Computed values

Compound	Space group	Method	Result
C6H5O3N	P2_1	r2SCAN+SOC	valence-band spin splitting 0.00 meV; spin-orbit-induced spin splitting in the conduction band 0.00 meV
TlScIn2Cl6	R-3	r2SCAN+SOC	valence-band spin splitting 0.00 meV; linear-in-k valence-band spin-splitting parameter 0.00 eV Å; spin-orbit-induced spin splitting in the conduction band 0.00 meV; conduction-band spin-splitting constant α 0.00 eV Å
LuGaF6	Fm-3m	r2SCAN+SOC	valence-band spin splitting 0.00 meV; linear-in-k valence-band spin-splitting parameter 0.00 eV Å; spin-orbit-induced spin splitting in the conduction band 0.00 meV; conduction-band spin-splitting constant α 0.00 eV Å
B2 rubidium bromide	-	r2SCAN+SOC	valence-band spin splitting 0.00 meV; linear-in-k valence-band spin-splitting parameter 0.00 eV Å; spin-orbit-induced spin splitting in the conduction band 0.00 meV; conduction-band spin-splitting constant α 0.00 eV Å
La3N2Cl3	Cmcm	r2SCAN+SOC	valence-band spin splitting 0.00 meV; linear-in-k valence-band spin-splitting parameter 0.00 eV Å; spin-orbit-induced spin splitting in the conduction band 0.00 meV; conduction-band spin-splitting constant α 0.00 eV Å
C6H8N4O6S2	C2/c	r2SCAN+SOC	valence-band spin splitting 0.00 meV; linear-in-k valence-band spin-splitting parameter 0.00 eV Å; spin-orbit-induced spin splitting in the conduction band 0.00 meV; conduction-band spin-splitting constant α 0.00 eV Å
LiSr3BiO6	C2/c	r2SCAN+SOC	valence-band spin splitting 0.00 meV; linear-in-k valence-band spin-splitting parameter 0.00 eV Å; spin-orbit-induced spin splitting in the conduction band 0.00 meV; conduction-band spin-splitting constant α 0.00 eV Å
GeNb2O6	C2/c	r2SCAN+SOC	valence-band spin splitting 0.00 meV; linear-in-k valence-band spin-splitting parameter 0.00 eV Å; spin-orbit-induced spin splitting in the conduction band 0.00 meV; conduction-band spin-splitting constant α 0.00 eV Å
K3LiZr3S8	R-3m	r2SCAN+SOC	valence-band spin splitting 0.00 meV; linear-in-k valence-band spin-splitting parameter 0.00 eV Å; spin-orbit-induced spin splitting in the conduction band 0.00 meV; conduction-band spin-splitting constant α 0.00 eV Å
germanium monosulfide (GeS)	P3m1	r2SCAN+SOC	valence-band spin splitting 11 meV; linear-in-k valence-band spin-splitting parameter 0.08 eV Å; spin-orbit-induced spin splitting in the conduction band 53 meV
C8H7N5O2	P-1	r2SCAN+SOC	valence-band spin splitting 0.00 meV; linear-in-k valence-band spin-splitting parameter 0.00 eV Å; spin-orbit-induced spin splitting in the conduction band 0.00 meV; conduction-band spin-splitting constant α 0.00 eV Å
CaSn(SO4)3	R3c	r2SCAN+SOC	valence-band spin splitting 0.00 meV; spin-orbit-induced spin splitting in the conduction band 0.00 meV
Rb2(SH)Br	P21/m	r2SCAN+SOC	valence-band spin splitting 0.00 meV; linear-in-k valence-band spin-splitting parameter 0.00 eV Å; spin-orbit-induced spin splitting in the conduction band 0.00 meV; conduction-band spin-splitting constant α 0.00 eV Å
alpha-lithium uranyl phosphate	-	r2SCAN+SOC	valence-band spin splitting 0.00 meV; linear-in-k valence-band spin-splitting parameter 0.00 eV Å; spin-orbit-induced spin splitting in the conduction band 0.00 meV; conduction-band spin-splitting constant α 0.00 eV Å
K3TlLa2O6	C2/m	r2SCAN+SOC	valence-band spin splitting 0.00 meV; linear-in-k valence-band spin-splitting parameter 0.00 eV Å; spin-orbit-induced spin splitting in the conduction band 0.00 meV; conduction-band spin-splitting constant α 0.00 eV Å
C6H14N8O4	P2_1/c	r2SCAN+SOC	valence-band spin splitting 0.00 meV; linear-in-k valence-band spin-splitting parameter 0.00 eV Å; spin-orbit-induced spin splitting in the conduction band 0.00 meV; conduction-band spin-splitting constant α 0.00 eV Å
Y4N2Te3	P2_1/c	r2SCAN+SOC	valence-band spin splitting 0.00 meV; linear-in-k valence-band spin-splitting parameter 0.00 eV Å; spin-orbit-induced spin splitting in the conduction band 0.00 meV; conduction-band spin-splitting constant α 0.00 eV Å
KNa3Au2Bi2	Pm	r2SCAN+SOC	valence-band spin splitting 4 meV; spin-orbit-induced spin splitting in the conduction band 13 meV; conduction-band spin-splitting constant α 0.59 eV Å
Sr2AlSiP	P2_1/m	r2SCAN+SOC	valence-band spin splitting 0.00 meV; linear-in-k valence-band spin-splitting parameter 0.00 eV Å; spin-orbit-induced spin splitting in the conduction band 0.00 meV; conduction-band spin-splitting constant α 0.00 eV Å
KHfS2F	P2_1/m	r2SCAN+SOC	valence-band spin splitting 0.00 meV; linear-in-k valence-band spin-splitting parameter 0.00 eV Å; spin-orbit-induced spin splitting in the conduction band 0.00 meV; conduction-band spin-splitting constant α 0.00 eV Å
C2H8CaN8O6	C2/c	r2SCAN+SOC	valence-band spin splitting 0.00 meV; linear-in-k valence-band spin-splitting parameter 0.00 eV Å; spin-orbit-induced spin splitting in the conduction band 0.00 meV; conduction-band spin-splitting constant α 0.00 eV Å
C22H16O2	Pc	r2SCAN+SOC	valence-band spin splitting 0.00 meV; spin-orbit-induced spin splitting in the conduction band 0.00 meV
BaPdO3	P63mc	r2SCAN+SOC	valence-band spin splitting 1 meV; spin-orbit-induced spin splitting in the conduction band 0.00 meV
C11H9Cl2N3O5	P-1	r2SCAN+SOC	valence-band spin splitting 0.00 meV; linear-in-k valence-band spin-splitting parameter 0.00 eV Å; spin-orbit-induced spin splitting in the conduction band 0.00 meV; conduction-band spin-splitting constant α 0.00 eV Å